Relaxed structures from a DFT study of interstitial Cu at the In core of the perfect 60° dislocation in InP (F-43m)

They can include metastable forms and reference structures, such as a clean host or a free molecule. Learned potentials proposed many of the starting structures, and made any amorphous part.

The defect in the dipole's cell (CuIn288P288, charge -3), relaxed in r2SCAN:
577
Lattice="19.6787 -20.5315 -0.9592 23.5939 20.5315 0.4259 0 0 16.707" pbc="T T T"
P 25.766 -0.44 -0.274
In 28.127 0.486 -0.27
In 19.051 -2.959 -0.056
P 16.709 -3.868 0.044
P 23.934 -3.826 -0.047
In 26.353 -2.956 -0.033
P 21.708 -7.241 0.13
In 24.115 -6.383 0.1
P 31.571 -3.524 0.112
P 21.512 -17.52 0.2
In 16.799 -16.677 0.249
In 23.967 -16.645 0.2
P 24.133 -14.076 0.223
In 26.579 -13.236 0.233
P 26.639 -10.65 0.198
In 21.771 -9.801 0.202
In 29.074 -9.768 0.228
P 29.087 -7.16 0.15
In 16.903 -6.408 0.209
In 31.514 -6.168 0.21
P 11.416 -0.629 0.24
P 16.945 -14.119 0.329
In 19.334 -13.232 0.257
P 19.373 -10.674 0.26
In 14.617 -9.844 0.394
P 14.549 -7.312 0.407
In 34.213 -2.856 0.368
P 12.241 -10.704 0.531
In 12.058 -3.083 0.451
P 35.1 -0.417 0.482
In 37.533 0.43 0.541
In 9.819 -6.618 0.64
P 42.14 -0.448 0.561
P 38.009 2.962 0.741
P 7.404 -7.331 0.766
P 9.799 -4.126 0.798
In 5.353 -2.924 0.926
In 31.52 0.84 0.886
In 33.429 4.086 0.932
In 35.85 7.306 0.879
P 33.436 6.599 0.998
P 6.045 -0.438 1.135
In 1.315 0.476 1.093
In 31.009 10.677 1.112
In 8.573 0.396 1.163
P 9.211 2.912 1.196
P 31.057 3.336 1.238
In 28.66 7.347 1.247
P 28.609 9.882 1.239
In 11.793 3.628 1.289
P 11.769 6.275 1.266
P 26.303 6.426 1.344
In 14.184 7.238 1.336
P 14.199 9.852 1.27
In 16.637 10.702 1.333
In 23.88 10.7 1.319
P 16.713 13.283 1.323
P 23.945 13.26 1.341
In 26.338 14.161 1.296
In 26.481 3.873 1.434
P 19.109 6.402 1.401
In 21.517 7.261 1.393
P 21.479 9.824 1.35
In 19.16 14.119 1.359
P 19.391 16.68 1.41
P 26.541 16.712 1.384
In 21.848 17.565 1.422
P 14.917 -0.545 1.478
P 16.851 2.969 1.463
P 24.116 2.978 1.525
In 19.262 3.836 1.501
In 17.259 0.416 1.648
P 22.158 -0.445 1.759
In 24.532 0.443 1.775
P 29.411 -0.295 1.924
In 22.665 -2.971 2.018
P 20.279 -3.835 2.052
P 27.686 -3.758 2.091
In 15.495 -2.998 2.114
In 30.122 -2.783 2.142
P 25.374 -7.219 2.2
In 20.483 -6.386 2.212
In 27.798 -6.332 2.221
P 17.929 -17.558 2.335
In 20.343 -16.651 2.295
P 20.518 -14.09 2.341
In 22.932 -13.217 2.312
P 22.988 -10.651 2.292
P 30.272 -10.699 2.329
In 25.409 -9.791 2.279
P 18.104 -7.266 2.298
P 32.715 -7.124 2.325
In 15.79 -13.235 2.43
In 18.18 -9.815 2.354
In 35.188 -6.34 2.449
P 15.801 -10.692 2.471
In 13.352 -6.483 2.509
P 13.217 -3.96 2.518
P 35.373 -3.767 2.49
In 37.89 -2.963 2.541
In 33.979 0.716 2.491
In 11.035 -9.922 2.639
P 11.007 -7.408 2.71
P 38.561 -0.463 2.67
In 41.005 0.44 2.66
In 36.93 3.914 2.843
In 6.28 -6.439 2.872
In 8.771 -3.17 2.915
P 6.37 -3.9 2.995
P 34.551 3.159 2.979
P 37.004 6.448 2.952
In 32.23 7.348 3.118
P 2.458 -0.418 3.172
In 4.921 0.474 3.216
P 5.477 3.007 3.246
P 32.207 9.873 3.183
P 9.524 -0.726 3.281
In 7.986 3.813 3.279
P 8.101 6.399 3.286
P 29.848 6.528 3.324
In 10.565 7.215 3.341
In 27.435 10.739 3.329
In 12.998 10.789 3.343
In 13.556 0.27 3.444
P 13.134 2.855 3.401
In 29.968 3.985 3.411
P 15.445 6.387 3.44
In 25.11 7.283 3.43
P 17.855 9.825 3.424
P 25.058 9.839 3.403
In 20.277 10.681 3.438
P 20.357 13.246 3.442
P 27.472 13.279 3.376
In 22.774 14.126 3.436
In 15.551 3.799 3.52
P 22.723 6.406 3.488
In 17.871 7.25 3.479
P 23.007 16.682 3.499
In 25.426 17.6 3.484
P 20.508 2.979 3.61
P 27.638 3.026 3.552
In 22.896 3.849 3.591
P 18.527 -0.449 3.781
In 20.901 0.434 3.805
P 25.749 -0.444 3.901
In 28.087 0.518 3.971
P 23.93 -3.828 4.131
In 19.045 -2.967 4.12
In 31.608 0.082 4.118
P 16.703 -3.877 4.221
In 26.347 -2.955 4.151
P 21.707 -7.243 4.307
P 29.079 -7.165 4.328
In 24.114 -6.385 4.278
P 31.558 -3.509 4.298
P 21.514 -17.52 4.377
In 16.782 -16.678 4.432
In 23.968 -16.645 4.375
P 24.133 -14.077 4.4
In 19.331 -13.235 4.436
In 26.578 -13.238 4.409
P 19.373 -10.676 4.438
P 26.636 -10.653 4.375
In 21.771 -9.803 4.38
In 29.07 -9.769 4.403
In 16.894 -6.418 4.386
In 31.499 -6.156 4.393
P 11.418 -0.629 4.416
P 16.941 -14.12 4.508
In 14.601 -9.861 4.572
P 14.54 -7.326 4.584
In 12.058 -3.084 4.628
In 34.185 -2.772 4.56
P 12.227 -10.735 4.709
P 42.166 -0.459 4.722
P 34.875 -0.269 4.743
In 37.374 0.46 4.737
In 9.819 -6.618 4.817
P 7.404 -7.331 4.942
P 37.986 2.969 4.928
P 9.799 -4.126 4.975
In 5.354 -2.925 5.103
In 33.404 3.986 5.12
In 35.822 7.268 5.061
P 33.414 6.515 5.177
P 6.047 -0.438 5.309
In 8.576 0.395 5.338
In 1.33 0.476 5.261
In 31.008 10.678 5.287
P 9.212 2.912 5.372
P 31.152 2.894 5.369
P 11.769 6.274 5.442
In 28.649 7.369 5.393
P 14.2 9.849 5.445
P 28.603 9.896 5.407
In 11.793 3.627 5.465
P 26.294 6.438 5.521
In 14.184 7.235 5.511
P 21.478 9.823 5.528
In 16.638 10.696 5.504
In 23.879 10.701 5.497
P 16.72 13.275 5.489
P 23.944 13.26 5.519
In 19.166 14.113 5.531
In 26.338 14.159 5.479
P 16.851 2.967 5.642
In 26.441 3.885 5.619
P 19.108 6.4 5.579
In 21.516 7.26 5.574
P 19.399 16.671 5.579
P 26.542 16.711 5.563
In 21.852 17.558 5.594
P 14.915 -0.547 5.658
P 24.087 2.975 5.7
In 19.262 3.834 5.681
In 17.257 0.414 5.83
P 22.128 -0.454 5.929
In 24.495 0.438 5.939
P 29.342 -0.287 6.118
P 20.273 -3.842 6.229
In 22.659 -2.977 6.195
P 27.68 -3.765 6.269
In 15.494 -3.001 6.291
In 30.112 -2.749 6.339
P 25.369 -7.226 6.379
In 20.478 -6.392 6.389
In 27.792 -6.335 6.398
P 17.928 -17.559 6.51
In 20.341 -16.652 6.471
P 20.516 -14.092 6.518
In 22.931 -13.22 6.489
P 22.985 -10.654 6.47
P 30.273 -10.699 6.503
In 18.173 -9.821 6.529
In 25.407 -9.796 6.456
P 18.099 -7.272 6.474
P 32.723 -7.134 6.491
In 15.777 -13.244 6.606
P 15.794 -10.7 6.648
In 35.194 -6.345 6.605
P 35.392 -3.776 6.622
Cu 31.23 0.864 6.581
In 13.349 -6.487 6.686
P 13.216 -3.964 6.694
In 37.902 -2.96 6.708
In 11.031 -9.928 6.813
P 38.589 -0.464 6.771
In 41.022 0.439 6.802
P 11.004 -7.413 6.886
In 6.279 -6.441 7.05
In 33.768 0.67 6.971
In 36.897 3.894 7.037
In 8.771 -3.171 7.092
P 36.992 6.433 7.136
P 6.369 -3.902 7.173
P 34.524 3.13 7.199
P 2.466 -0.417 7.344
In 32.23 7.334 7.28
In 4.926 0.475 7.391
P 5.48 3.008 7.421
In 29.963 3.951 7.386
P 29.849 6.496 7.429
P 32.204 9.861 7.353
P 9.523 -0.727 7.46
In 7.988 3.814 7.455
P 8.102 6.399 7.462
In 10.566 7.215 7.517
In 27.441 10.726 7.513
In 13 10.783 7.519
In 13.554 0.268 7.622
P 13.133 2.853 7.578
P 15.444 6.385 7.617
In 25.11 7.288 7.61
P 17.855 9.822 7.598
P 25.057 9.843 7.584
In 20.276 10.68 7.615
P 20.357 13.244 7.618
P 27.473 13.27 7.557
In 22.773 14.125 7.614
P 27.634 2.999 7.695
In 15.551 3.797 7.697
P 22.725 6.406 7.669
In 17.87 7.247 7.656
P 23.008 16.681 7.676
In 25.425 17.603 7.659
P 20.506 2.979 7.794
In 22.894 3.847 7.78
P 18.531 -0.447 7.963
In 20.908 0.435 7.992
P 25.645 -0.478 8.08
In 27.971 0.459 8.082
P 23.919 -3.843 8.31
In 19.046 -2.965 8.298
In 26.336 -2.971 8.321
P 16.704 -3.875 8.399
P 21.699 -7.251 8.484
P 29.09 -7.158 8.501
In 24.106 -6.396 8.455
P 31.595 -3.525 8.451
P 21.518 -17.519 8.551
In 16.778 -16.682 8.609
In 23.971 -16.644 8.551
P 24.136 -14.075 8.576
In 19.326 -13.238 8.612
In 26.581 -13.235 8.586
P 19.367 -10.681 8.614
P 26.641 -10.65 8.551
In 21.765 -9.809 8.556
In 29.076 -9.765 8.577
In 16.897 -6.415 8.563
In 31.519 -6.161 8.553
P 11.417 -0.633 8.595
P 16.936 -14.125 8.683
In 14.608 -9.852 8.749
In 34.246 -2.821 8.715
P 14.543 -7.319 8.761
In 12.057 -3.087 8.804
P 12.234 -10.715 8.887
P 42.173 -0.455 8.88
P 35.091 -0.386 8.887
In 37.507 0.427 8.882
In 9.816 -6.623 8.992
P 7.402 -7.341 9.117
P 37.988 2.957 9.109
P 9.797 -4.131 9.151
In 35.835 7.293 9.24
In 5.352 -2.923 9.279
In 31.552 0.721 9.332
In 33.422 4.062 9.303
In 1.336 0.476 9.432
P 33.423 6.578 9.364
P 6.045 -0.437 9.487
In 8.574 0.396 9.516
P 9.212 2.912 9.549
P 31.063 3.231 9.518
In 31.007 10.666 9.459
In 11.793 3.627 9.642
P 11.769 6.274 9.619
In 28.682 7.298 9.552
P 14.201 9.845 9.621
P 28.616 9.843 9.574
P 26.304 6.431 9.693
In 14.184 7.233 9.689
P 21.476 9.825 9.706
In 16.639 10.695 9.678
In 23.876 10.702 9.676
P 16.72 13.273 9.655
P 23.942 13.262 9.698
In 19.164 14.114 9.705
In 26.336 14.165 9.652
P 26.539 16.716 9.739
P 14.916 -0.545 9.836
P 16.85 2.968 9.821
In 26.472 3.882 9.769
P 19.107 6.401 9.757
In 21.515 7.261 9.752
P 19.401 16.673 9.75
In 21.854 17.562 9.769
P 24.111 2.975 9.878
In 19.262 3.835 9.863
In 17.257 0.416 10.009
P 22.133 -0.45 10.125
P 29.373 -0.354 10.114
In 24.502 0.438 10.154
P 20.273 -3.841 10.407
P 27.685 -3.773 10.44
In 22.659 -2.975 10.373
In 15.494 -2.999 10.469
In 30.13 -2.804 10.467
In 20.35 -16.649 10.645
P 22.986 -10.653 10.646
In 25.409 -9.796 10.632
P 25.371 -7.226 10.553
In 20.477 -6.392 10.566
In 27.796 -6.34 10.572
P 17.94 -17.556 10.682
P 20.519 -14.09 10.693
In 22.933 -13.218 10.665
P 30.271 -10.701 10.679
In 18.171 -9.824 10.707
P 18.099 -7.274 10.652
P 32.722 -7.139 10.663
In 15.771 -13.252 10.783
P 15.793 -10.706 10.824
In 35.2 -6.371 10.783
P 35.404 -3.812 10.806
In 13.351 -6.484 10.864
P 13.216 -3.96 10.872
In 37.907 -2.973 10.886
P 38.658 -0.489 10.946
In 11.034 -9.921 10.993
In 41.071 0.439 10.982
In 33.838 0.586 10.961
P 11.006 -7.407 11.064
In 6.278 -6.439 11.221
In 36.862 3.874 11.207
P 6.369 -3.901 11.347
In 8.771 -3.17 11.267
P 36.986 6.418 11.31
P 34.489 3.078 11.359
P 2.459 -0.416 11.524
In 32.234 7.353 11.476
P 32.205 9.877 11.537
P 9.522 -0.725 11.636
In 4.922 0.474 11.569
P 5.479 3.007 11.598
In 7.987 3.813 11.632
P 8.101 6.399 11.639
P 29.858 6.509 11.647
In 29.96 3.966 11.673
In 10.565 7.213 11.693
In 27.442 10.725 11.662
In 12.999 10.778 11.692
P 27.474 13.269 11.722
In 13.554 0.271 11.799
P 13.133 2.856 11.755
P 15.445 6.386 11.796
P 22.728 6.408 11.844
In 17.87 7.251 11.834
In 25.116 7.282 11.784
P 17.853 9.826 11.777
P 25.06 9.838 11.757
In 20.275 10.683 11.794
P 20.354 13.248 11.795
In 22.771 14.128 11.792
In 25.425 17.602 11.839
P 27.641 3.012 11.874
In 15.55 3.799 11.876
P 23.005 16.685 11.854
P 20.517 2.983 11.971
In 22.908 3.85 11.951
P 18.53 -0.445 12.144
P 25.808 -0.43 12.237
In 20.905 0.437 12.178
In 28.177 0.511 12.179
P 23.936 -3.823 12.483
In 19.046 -2.964 12.475
In 26.356 -2.951 12.494
In 24.116 -6.382 12.628
P 16.704 -3.874 12.575
P 31.583 -3.538 12.62
P 21.521 -17.518 12.728
In 23.973 -16.644 12.729
P 26.64 -10.652 12.728
In 21.77 -9.801 12.732
P 21.708 -7.241 12.659
P 29.087 -7.164 12.678
In 16.897 -6.415 12.74
In 31.517 -6.175 12.727
In 16.784 -16.68 12.776
P 24.136 -14.076 12.753
In 19.331 -13.235 12.786
In 26.58 -13.237 12.763
P 19.372 -10.676 12.79
In 29.075 -9.77 12.755
P 11.416 -0.627 12.771
P 16.942 -14.122 12.857
In 14.607 -9.856 12.924
P 14.543 -7.322 12.938
In 34.226 -2.867 12.882
P 35.113 -0.432 12.931
In 12.058 -3.081 12.981
In 37.538 0.425 13.017
P 12.232 -10.724 13.063
P 42.176 -0.457 13.078
In 9.818 -6.614 13.169
P 7.403 -7.323 13.294
P 9.799 -4.123 13.328
P 37.991 2.958 13.271
In 35.829 7.281 13.413
In 5.352 -2.926 13.456
In 33.403 4.013 13.473
P 33.421 6.541 13.541
In 1.338 0.477 13.619
In 31.007 10.687 13.637
P 6.04 -0.438 13.666
In 8.57 0.395 13.693
P 9.21 2.911 13.727
In 28.652 7.364 13.719
P 28.606 9.894 13.745
P 31.058 3.164 13.796
In 11.791 3.627 13.819
P 11.767 6.274 13.796
P 14.199 9.848 13.799
P 16.719 13.269 13.843
In 26.341 14.154 13.827
P 19.11 6.406 13.934
P 26.306 6.422 13.868
In 14.182 7.235 13.866
In 21.52 7.263 13.928
P 21.48 9.827 13.883
In 16.639 10.692 13.86
In 23.882 10.702 13.85
P 23.943 13.262 13.874
In 19.163 14.112 13.886
P 19.4 16.671 13.935
P 26.54 16.708 13.916
In 21.854 17.562 13.949
P 14.916 -0.542 14.012
P 16.854 2.972 13.997
In 19.267 3.84 14.036
In 26.481 3.867 13.969
P 24.117 2.974 14.053
In 17.257 0.419 14.188
P 22.179 -0.44 14.287
P 29.308 -0.409 14.344
In 24.563 0.439 14.292
In 22.667 -2.968 14.547
P 20.281 -3.833 14.582
P 27.68 -3.784 14.618
In 15.497 -2.995 14.645
In 31.495 0.761 14.627
P 25.368 -7.227 14.73
In 20.483 -6.385 14.741
In 27.792 -6.349 14.75
In 30.133 -2.846 14.654
In 20.348 -16.65 14.82
In 22.933 -13.218 14.841
P 22.985 -10.653 14.822
In 25.407 -9.797 14.809
P 18.105 -7.267 14.828
P 32.718 -7.132 14.846
P 17.937 -17.556 14.855
P 20.519 -14.089 14.869
P 30.271 -10.7 14.859
In 18.178 -9.816 14.883
In 15.787 -13.241 14.958
P 15.8 -10.697 15
In 13.356 -6.478 15.039
In 35.195 -6.364 14.967
P 13.219 -3.956 15.048
P 35.391 -3.797 14.994
In 34.167 0.601 15.048
In 37.901 -2.968 15.064
P 38.609 -0.473 15.137
In 11.041 -9.91 15.166
P 11.01 -7.398 15.239
In 41.041 0.441 15.164
In 6.279 -6.439 15.403
In 8.77 -3.169 15.446
In 36.908 3.898 15.38
P 6.369 -3.901 15.526
P 34.537 3.113 15.533
P 37.002 6.436 15.483
In 32.238 7.376 15.636
P 2.454 -0.416 15.711
P 32.212 9.897 15.708
P 9.521 -0.725 15.813
In 4.918 0.474 15.751
P 5.477 3.007 15.777
In 7.986 3.813 15.81
P 8.101 6.399 15.817
P 29.831 6.63 15.819
P 13.133 2.856 15.931
In 29.934 4.122 15.851
In 10.564 7.214 15.871
P 25.062 9.837 15.934
In 27.445 10.721 15.859
In 12.998 10.782 15.872
P 27.475 13.267 15.906
In 13.553 0.271 15.975
P 15.444 6.389 15.972
P 22.733 6.405 16.019
In 17.87 7.253 16.011
In 25.122 7.281 15.959
P 17.853 9.829 15.958
In 20.276 10.684 15.97
P 20.354 13.25 15.976
In 22.771 14.128 15.969
P 23.003 16.686 16.035
In 25.424 17.601 16.014
P 20.519 2.982 16.144
P 27.669 3.011 16.066
In 15.55 3.801 16.05
In 22.91 3.847 16.127
P 18.545 -0.44 16.313
In 20.926 0.438 16.338
